{"compound": "hexagonal Ru(101̄0) deposited on cubic Mg₃NF₃(100)", "method": "r2SCAN+rVV10", "shortest film–substrate distance [angstrom]": 2.22, "interfacial dipole energy [eV]": 1.76}
{"compound": "In₀.₇₅Ga₀.₂₅As₀.₈₁₂₅Sb₀.₁₈₇₅/AlSb heterostructure on InAs(001)", "method": "HSE06 with spin–orbit coupling", "CBM of AlSb relative to In₀.₇₅Ga₀.₂₅As₀.₈₁₂₅Sb₀.₁₈₇₅ [eV]": 1.27, "VBM of In₀.₇₅Ga₀.₂₅As₀.₈₁₂₅Sb₀.₁₈₇₅ relative to AlSb [eV]": -0.0111, "computed energy gap of In₀.₇₅Ga₀.₂₅As₀.₈₁₂₅Sb₀.₁₈₇₅ [eV]": 0.164, "computed energy gap of AlSb [eV]": 1.42}